Calculated properties

CeMgRh (P-62m, hexagonal) by r²SCAN -> density 6.82 g cm⁻³, energy relative to competing phases 22 meV atom⁻¹, cohesive energy per atom 4.28 eV atom⁻¹, D(EF) 1.17 per eV per atom
Ni2Mo3O8 (P63mc, hexagonal) by r2SCAN+U -> atomic volume 11 Å^3/atom
Ga8O5(BO4)(BO3)3 (Cm, monoclinic) by derived from HSE06, and from the study of self-trapping (r2SCAN, with the carrier's self-interaction removed), with any spin-orbit correction -> calculated energy gap, corrected for any spin-orbit coupling, minus the depth of the self-trapped hole (STH) state measured from the VBM 2.25 eV
Rh5Pt2 (107) (I4/mmm, tetragonal) by r²SCAN -> work function Φ 5.3 eV
Mg4GaAl3Cr4S16 (102) (P2/m, monoclinic) by r²SCAN (remark: perhaps lowered by a distortion) -> surface energy σ 1.0 J/m²
V5Te8 (C2/m, monoclinic) by r2SCAN+rVV10 -> formation enthalpy -0.4 eV atom⁻¹
Sr2EuSbO6 (P21/c) by r²SCAN -> formation enthalpy -2.7 eV atom⁻¹
Zn4Se3S (I-42m, tetragonal) by the study of doping limits (r2SCAN+rVV10, against HSE06's band edges) -> p-type doping limit above the VBM -0.46 eV, n-type pinning energy below the CBM 0.01 eV, doping limit (lesser of n-type and p-type) -0.46 eV
Ga7AlSb8 (F-43m), Ge on Al's site by a hydrogen-like model (on r2SCAN+rVV10's band mass) (remark: a hydrogen-like estimate) -> HSE06 donor ionization energy 0.01 eV, ionisation energy of the defect's deepest level with respect to the nearer band edge (HSE06) 0.01 eV
Ti2VC2 (101) (C2/m, monoclinic) by r²SCAN -> surface energy σ 2.3 J/m²
InSb3O6 (R-3) by HSE06 -> calculated smallest valence-to-conduction band separation at the same k-point 3.41 eV
Hf5Zr2N2 (C2/m, monoclinic) by PBEsol -> density 11.52 g cm⁻³, energy relative to competing phases 81 meV atom⁻¹, D(EF) 0.88 per eV per atom